r2SCAN meta-GGA run on As1 P1 Ta1, (100) slab, approximately 12 Å thick, indexed in the ordered unit cell, with Sb on the outermost As sites finished: work function Φ = 4.74 eV
DFT (PBEsol) run on (010) 2-manganese tetraphosphide surface, 10.7 Å thick film (remark: doubtful) finished: work function Φ = 5.22 eV